We ran HSE06 hybrid DFT on Rh(Ir) in A15 Mo3Ir (substitution level 1/8) and found that its substitution energy is 0.39 eV.

When Ti(Zr) in Zr2Ir3PtSi4 (C222) (substitution level 1/6) is calculated with HSE06 hybrid DFT, the substitution energy is 1.35 eV.

We ran DFT (PBEsol) on In(Al) (site 3 of 3) in RuAl6 (Cmcm) (substitution level 1/24) and found that its substitution energy is 0.72 eV.

We ran rev-vdW-DF2 on Sb substituting for Te (site 5 of 6) in WMo3S2Te6 (P3m1) (1 in 18) and found that its substitution energy is 0.70 eV.

When Sb substituting for Nb in Rb2NbCl6 (Fm-3m) (1 in 4) is calculated with r2SCAN meta-GGA, the substitution energy is 1.99 eV.

We ran HSE06 hybrid DFT on Sb substituting for Mg in Ba2MgH6 (Fm-3m) (1 in 8) (remark: doubtful: it includes the strain energy of another functional's geometry) and found that its substitution energy is 4.81 eV.

We ran DFT (PBEsol) on Sn(Pt) in PtSbTe (P213) (substitution level 1/8) and found that its substitution energy is 1.64 eV.

When N substituting for O (site 2 of 3) in NaGeSbO5 (C2/c) (1 in 20) is calculated with PBEsol+D3 (remark: doubtful: it includes the strain energy of another functional's geometry), the substitution energy is 4.38 eV.

We ran rev-vdW-DF2 on W substituting for Mo in ZrMo2B4 (C2/m) (1 in 10) (remark: doubtful: it includes the strain energy of another functional's geometry) and found that its substitution energy is 0.16 eV.

When Bi(Hg) (site 1 of 2) in AgHg2BSe4 (I-4) (substitution level 1/8) is calculated with MACE-MPA-0 (machine-learned potential), the substitution energy is 0.30 eV.

We ran DFT (PBEsol) on Y(Yb) in YbPdCu4 (F-43m) (substitution level 1/4) and found that its substitution energy is -0.45 eV.

When Al(Fe) in FePdNi2N (P4/mmm) (substitution level 1/6) is calculated with DFT (PBEsol), the substitution energy is -1.42 eV.